DFT results

According to DFT (r2SCAN), Mg3In6Ga2 (I4/mmm) has an In-5s N(E_F) per eV per In atom of 0.080, an In-5p N(E_F) per eV per In atom of 0.29, a Ga-4s N(E_F) per eV per Ga atom of 0.053 and a Ga-4p N(E_F) per eV per Ga atom of 0.36. According to DFT (r2SCAN), Eu1 Pb4 Pd2 Yb1 (Amm2, orthorhombic) has a principal EFG component V_zz at the Eu site of -6.18 ×10²¹ V/m², a Eu quadrupolar asymmetry parameter η_Q of 0.49, an absolute value of the nuclear quadrupole coupling constant of europium of 135 MHz and a highest-frequency Eu NQR line of 38.8 MHz. According to r²SCAN+rVV10, Sb1 Se4 Tl5 (C2/m, monoclinic) has an E_form of -0.39 eV per atom. According to DFT (r2SCAN), Nb3CrGa2C2 (P3m1) has a second-order elastic constant C11 of 297 GPa, a second-order elastic constant C12 of 101 GPa, a second-order elastic constant C13 of 125 GPa, a second-order elastic constant C33 of 274 GPa, a second-order elastic constant C44 of 120 GPa and a second-order elastic constant C14 of 10.1 GPa. According to DFT (r2SCAN), Ga4 La1 Pd2 Rh1 (R-3m, rhombohedral) has an interband ε_2 at 3 eV of 11 and an interband ε_2 at 5 eV of 7.8. According to DFT (r2SCAN), Al3 Au8 La3 (C2/m, monoclinic) has an interband ε_2 at 3 eV of 8.8 and an interband ε_2 at 5 eV of 7.7. At the r²SCAN+rVV10 level, Bi2 Na3 Se6 Y1 (C2/m, monoclinic) shows a convex hull distance ΔE_hull of 2 meV/atom, an E_coh of 3.66 eV per atom, a density ρ of 5.59 g/cm³ and a ΔH_f (incl. SOC) of -1.182 eV per atom. According to hybrid DFT (HSE06), Ba2 Cl8 Np1 (C2/m, monoclinic) has a theoretical E_gap of 2.76 eV. According to hybrid DFT (HSE06), CsTl4Cl5 (Immm) has a theoretical E_gap of 3.54 eV. At the DFT (r2SCAN) level, Pt3 Si1 (I4/mcm, tetragonal) shows a plasma energy ħω_p of 2.56 eV, an rms band velocity at the Fermi level of 4.44 ×10⁵ m/s, a product of electrical resistivity ρ and carrier mean free path λ of 35.2 ×10⁻¹⁶ Ω m², a ħω_p,min of 2.25 eV, an ω_p,max of 2.70 eV and a product of resistivity and electron mean free path along the most favourable axis of 32.0 ×10⁻¹⁶ Ω m². At the r²SCAN+rVV10 level, C5H3ClCuNS (P21/c, monoclinic) shows a theoretical E_gap of 1.40 eV. According to DFT (r2SCAN), C1 N1 Ni6 Zn2 (P4/mmm, tetragonal) has a 2p-projected electron count per N site in the occupied bands of 4.4 and a barycentre of the filled part of the N 2p band referenced to the Fermi energy of -6.79 eV.